Simulation summary

an orthorhombic (Pca2_1) Hf$_{0.5}$Zr$_{0.5}$O$_2$(001) ferroelectric capacitor with W(110) electrodes at zero bias (8 cation monolayers, chemically ordered alloy, epitaxially strained bcc W, ideal abrupt monodomain, nonpolar reference cubic fluorite, Mo substituted for the electrode metal in the plane next to the film at the top interface, P pointing toward the bottom, away from the top interface) was studied in TASK on r2SCAN+rVV10 geometries (remark: not checked against measurements), where its out-of-plane electric field E$_{film}$ (negative if opposed to the polarization P) equals 2.6 MV/cm.

the reaction MoOCl4* → MoOCl3* + Cl* on Mo(321) precovered with 10.8 O per nm² (1.11 nm² cell) was studied in r2SCAN+rVV10//rev-vdW-DF2 (remark: the same calculation in rev-vdW-DF2 missed its lab check on clean surfaces' barriers; the barrier may be too high, as the path starts above the reactants' lowest state; the layer rearranges into a higher form than its reference, and a lower one may exist; any barrier to entering the layer is left out), where its transition-state energy relative to the gas-phase reactant equals -2.98 eV.

The band of the O-H stretch of hydrogen-bonded OH bonded to Si (one mode per cell) at the reacting site after the step Hf-O-H* + SiMe3(NMe2) → Hf-O-SiMe3* + HNMe2 (earlier: HfCl4 binds at O-H and loses Cl as HCl, then H2O replaces the grafted group's Cl with OH, releasing HCl (three times)) on OH-terminated α-cristobalite SiO$_2$(101) with 4.9 single Si-OH groups per nm² (lateral cell size 1.6 nm²) was studied in rev-vdW-DF2 (remark: not checked against measurements; another conformer than in r2SCAN+rVV10; the product may have lower forms), where its absolute IR intensity A per cell (E-field perpendicular to the surface) equals 180 km/mol.

Si migration along the fcc Al Σ11 (113)[1-10] symmetric tilt GB was studied in DFT-r2SCAN (remark: this method missed its lab check), where its E$_m$(Si_Al–V_Al) along [1-10] equals 0.39 eV, its E$_m$(Si_Al–V_Al) along [33-2] equals 0.76 eV, its activation energy for migration of the Si interstitial or interstitialcy along [1-10] equals 0.73 eV and its activation energy for migration of the Si interstitial or interstitialcy along [33-2] equals 0.94 eV.

Within r2SCAN ΔSCF on r2SCAN+rVV10 geometries, an F atom (in ClF; bonded to Cl) of reacted ClF3 (split into ClF (on O) and 2 × F (on Zr)) on hydroxylated monoclinic ZrO2(-111), with 4.5 bridging OH per nm² (coverage 0.75 per nm²) (remark: not checked against measurements; other products may be lower) is found to have a F 1s core-level shift vs. the mean of the 3 F atoms bonded to Cl in gas-phase ClF$_3$ of -5.10 eV, an initial-state contribution to the F 1s core-level shift relative to F bonded to Cl in gaseous ClF$_3$, a mean over 3 such atoms of -3.03 eV and a screening contribution to the F 1s CLS with respect to F bonded to Cl in ClF$_3$(g), averaged over 3 such reference atoms of -2.07 eV.

Within harmonic transition-state theory on optB88-vdW//rev-vdW-DF2, the reaction MoO(OH)Cl2* → MoO2Cl2* + H* on Si-terminated Mo5Si3(110) (remark: the same calculation in rev-vdW-DF2 missed its lab check on barriers) is found to have a log₁₀(k_−1/s⁻¹), reverse step, per site with θ = 1 for each reacting adsorbate, T = 300 °C of 3.6.

Within ωB97M(2) with measured sublimation enthalpies and rev-vdW-DF2's formation energy of the solid, the reaction RhF6(g) + 2 Al(CH3)2Cl(g) + 3 H2(g) → RhAl(s) + Al(CH3)Cl2(g) + 3 CH3(g) + 6 HF(g) (remark: the same calculation in ωB97M-V missed its lab check) is found to have a ΔH$_r$ at 298 K of -6.41 eV.

a bilayer of GaSe-type In2SSe (Se-In-In-S from the bottom) on GaSe-type In2SSe (S-In-In-Se from the bottom) in AbbA AccA stacking (sites lettered from the bottom, anions in capitals) was studied in HSE06-D3(BJ) on r2SCAN+rVV10 geometries (remark: not checked against measurements; sensitive to the layer spacing, which this method didn't relax), where its total energy relative to AbbA BaaB stacking equals 121.83 meV per unit cell.